First-principles data

[PBEsol ΔSCF on r2SCAN+rVV10 geometries] bare (010) surface of NiSi (space group Pnma, b < a and b < c), surface Ni atom (bonded to 4 Si, and to As of the adsorbate; 0.2 Å above the adsorbate-free surface's top heavy atom) beside intact adsorbed AsH3, adsorbed at a surface density of 0.89 × 10¹⁴ per cm² (remark: its lab check passed, but had no case like this; the thin slab distorts; the surface is metastable, as it has a lower form; at best metastable, as a reacted form is lower): XPS chemical shift of Ni 2p3/2 from the substrate component = -0.53 eV
[DD-PBE0 on HSE06 geometries] α-quartz SiO2 (P3221), Ga on Si's site, charge +1, spin 1, about C1 symmetry, nucleus: O with 2 Si at 1.59 to 1.64 Å, 2.48 Å from the atom with the most spin (remark: HSE06, which gave the structure, may spread the hole too far): a_iso(¹⁷O) = -3.98 MHz, ¹⁷O anisotropic HFCC A_aniso (A∥ = A_iso + 2A_aniso) = -8.17 MHz, Voronoi spin population of the atom = 0.084 electrons
[RPBE//rev-vdW-DF2] elementary step SiCl2I2* → SiClI2* + Cl* on Si-terminated MoSi2(10-11) (hexagonal phase) (remark: an earlier saddle may be higher): transition-state energy relative to the gas-phase reactant = 1.13 eV
[ωB97M-V//ωB97X-D3(BJ)] the gas-phase dissociative ionization e⁻ + PbOF → PbF + O⁺ + 2 e⁻ (remark: not checked against measurements): reaction threshold energy from thermochemistry at 0 K = 16.48 eV
[r2SCAN+rVV10] AlCl3 adsorbed on OH/H2O-terminated GaN(0001), 3 OH and 1 H2O per 4 top Ga atoms, not dissociated, surface concentration 0.95E14 cm-2 (remark: the slab has an unscreened polarization field; the surface is metastable, as it has a lower form; a bond of the surface opens): closest bonding distance of adsorbate Al to surface O = 1.93 Å, minimum H-bond length, surface O-H···Cl (H···acceptor distance) = 1.91 Å, largest change in Al-Cl bond length on adsorption = 0.239 Å
[r2SCAN+rVV10] WCl5 adsorbed on the Ir(111)(2×2)-O surface with O in fcc hollows at 1/4 ML, not dissociated, surface concentration 0.98E14 cm-2 (remark: a bond of the surface opens): closest bonding distance of adsorbate Cl to surface Ir = 2.39 Å, closest bonding distance of adsorbate W to surface O = 1.76 Å, largest change in W-Cl bond length on adsorption = 0.283 Å
[HSE06 (relaxed in HSE06)] O vacancy in amorphous In–Ga–Zn–O with a cation ratio In:Ga:Zn of 3:1:1, realization no. 6 of the 168-atom cell (remark: a learned potential made the glass; not checked against measurements): long-range diffusion barrier relative to the most stable site, q = +2 = 1.80 eV
[rev-vdW-DF2] Al/Ni-terminated NiAl(110): Al(Me-amd)(C2H5)* -> Al(C2H5)* + Me-amd*, Me-amd: N,N'-dimethylacetamidinate (remark: this method missed its lab check; DFT didn't follow the whole path): activation energy from the adsorbed reactant = 0.58 eV